First-principles data

Formula	System	Theory	Remark	Result
pristine W(110)	reaction Mo(MeCp)(CO)2(NO) → Mo(MeCp)(CO)2(NO)* (between the inhibitors; Mo(MeCp)(CO)2(NO) = dicarbonyl(methylcyclopentadienyl)(nitrosyl)molybdenum) at a full inhibitor layer of butanethiol (bound by BuSH → C4H9S* + ½ H2; 6.1 per nm²), less one molecule per cell,, 1.48 nm² supercell	r2SCAN+rVV10	not checked against measurements; the reference layer relaxed to a lower form	final-state energy with products adsorbed, relative to reactants at infinite separation -2.41 eV
bare Ru(0001)	tricarbonyl(trimethylenemethane)ruthenium adsorbed on a full inhibitor layer of butanoic acid (bound by nPrCOOH → C4H7O2* + ½ H2; 6.3 per nm²), 1.57 nm² cell	rev-vdW-DF2//r2SCAN+rVV10	not checked against measurements	adsorption energy for molecular (undissociated) adsorption, negative if favorable -0.29 eV